DFT results

Crystal; Space group; Case; Functional; Result
orthorhombic BaCaCu4Si4; Cmmm; on the lattice of BaCaAu4Si4; r2SCAN meta-GGA; lowest optical phonon at the zone centre (negative if imaginary) 25.57 cm⁻¹
rhombohedral LiSnAs; R-3m; -1% biaxial strain in the (10-10) plane; DFT (PBEsol); lowest optical phonon at the zone centre (negative if imaginary) 63.29 cm⁻¹
rhombohedral SrPbS2; R-3m; -; DFT (PBEsol); "lowest optical phonon at the zone centre (negative if imaginary) 60.37 cm⁻¹; mean lattice thermal conductivity at 300 K 2.131 W/(m K); lattice thermal conductivity across the c axis at 300 K 2.136 W/(m K); lattice thermal conductivity along the c axis at 300 K 2.120 W/(m K); mean lattice thermal conductivity at 300 K with a single isotope of each element 2.135 W/(m K)"
tetragonal MgHg4O5; I4/m; -; DFT (PBEsol); lowest optical phonon at the zone centre (negative if imaginary) 48.39 cm⁻¹
orthorhombic Mg2Rh3In; Cmmm; -2.25% uniaxial strain along [100]; DFT (PBEsol); lowest optical phonon at the zone centre (negative if imaginary) 87.18 cm⁻¹
W4TiC5; Amm2; -; DFT (PBEsol); "lowest optical phonon at the zone centre (negative if imaginary) 145.5 cm⁻¹; electron-phonon coupling constant λ 0.706; electrons' mean free path at 300 K 3.032 nm"
MoSTe; Cm; +3% uniaxial strain along [010]; PET-OMat-S+D3(BJ) (machine-learned potential); lowest optical phonon at the zone centre (negative if imaginary) 82.45 cm⁻¹
TaNi2Al; P4/mmm; -; DFT (PBEsol); lowest optical phonon at the zone centre (negative if imaginary) 143.2 cm⁻¹
cubic LiTaRuGe; F-43m; -; PET-OMat-S (machine-learned potential); lowest optical phonon at the zone centre (negative if imaginary) 170.5 cm⁻¹
trigonal Al2NP; P3m1; -; vdW-DF3-opt1; lowest optical phonon at the zone centre (negative if imaginary) 146.4 cm⁻¹
Cd3Zn3S2Te4; Cm; -; Stillinger-Weber (force field); lowest optical phonon at the zone centre (negative if imaginary) 50.19 cm⁻¹
rhombohedral HgGeSb2; R-3m; on the lattice of InGeSb2; DFT (PBEsol); lowest optical phonon at the zone centre (negative if imaginary) 73.02 cm⁻¹